DFT results

According to r²SCAN, Ru2RhCo3 in P3m1 has an E_f of 0.08 eV/atom.
At the PET-OMat-S (machine-learned potential) level, Zr2Ru3NiGe3 in Amm2 shows an E_f of -0.51 eV/atom.
According to MS2, ordered BeCu2Sn0.5Ge0.5S4 in C2 (remark: doubtful: it includes the strain energy of another functional's geometry) has an E_f of -0.53 eV/atom.
According to GGA-PBEsol, CaTaGe in P4/nmm has an E_f of -0.45 eV/atom.
At the optB86b-vdW level, Mg4La2PtCu in Amm2 (remark: doubtful: it includes the strain energy of another functional's geometry) shows an E_f of -0.44 eV/atom.
At the r²SCAN level, ordered Ge0.5Sn1.5SiC in P1 shows an E_f of 0.43 eV/atom.
At the GGA-PBEsol level, MgScGa in P6_3/mmc shows an E_f of -0.47 eV/atom.
According to DFT-LDA, ordered Sr0.5Ca0.5RhGe in P4mm (remark: doubtful: it includes the strain energy of another functional's geometry) has an E_f of -0.76 eV/atom.
According to r²SCAN, ordered OsSbTe0.25S0.75 in P1 has an E_f of -0.25 eV/atom.
According to GGA-PBEsol, HfTi5N5 in C2/m has an E_f of -1.80 eV/atom.
According to DFT-LDA, Ta6W5Al in Immm (remark: doubtful: it includes the strain energy of another functional's geometry) has an E_f of -0.10 eV/atom.
According to PET-MAD-S 1.6 (machine-learned potential), CuSnBiTe3 in P2_1/m has an E_f of -0.18 eV/atom.
According to GGA-PBEsol, MgAl2SnAs4 in I-42m has an E_f of -0.34 eV/atom.
At the BEEF-vdW level, Mo2WPt12 in I4/m (remark: doubtful: it includes the strain energy of another functional's geometry) shows an E_f of -0.23 eV/atom.
At the DFT-LDA level, a sheet of MoReS3Se in P2/m (1 layer) (remark: doubtful: it includes the strain energy of another functional's geometry) shows an E_f of -0.65 eV/atom.
At the GGA-PBEsol level, Sc6In2N in Fm-3m shows an E_f of -0.81 eV/atom.